{"compound": "Pd2BaO4", "space_group": "P2_1/m", "method": "MACE-MPA-0 (machine-learned potential)", "remark": "without LO-TO splitting", "highest optical phonon frequency at Γ [cm^-1]": 678}
{"compound": "lead ferrotantalate", "space_group": "P4/mmm", "system": "-3.6% biaxial strain in the (110) plane", "method": "PBEsol", "remark": "not the ground state; doubtful: two programs disagree under PBEsol", "extinction coefficient k at 589 nm": 0.630}
{"compound": "TiW3Se8", "space_group": "P-6m2", "method": "r2SCAN+D3(BJ)", "density of electronic states g(E) within roughly 0.4 eV on either side of the Fermi level [states/eV per atom]": 0.154}
{"compound": "C22H32O4", "space_group": "P-1", "method": "PBEsol+D3(BJ)", "effective mass of electrons [m_0]": 1.05}
{"compound": "Ni2Co2Ti3ZrGe4", "space_group": "Pm", "method": "r2SCAN+rVV10", "average volume per atom [Å3/atom]": 14}
{"compound": "MoNb2O8", "space_group": "Cmm2", "method": "SCAN", "computed band gap Eg [eV]": 1.6}
{"compound": "CoRb3H6", "space_group": "Fm-3m", "method": "N12", "average volume per atom [Å3/atom]": 15}
{"compound": "Ag3NO4", "space_group": "P-43m", "method": "MACE-MPA-0 (machine-learned potential)", "isotropic aggregate VP [km s⁻¹]": 3.424, "aggregate shear-wave velocity VS [km s⁻¹]": 0.805, "Debye temperature derived from elastic moduli [K]": 114.7}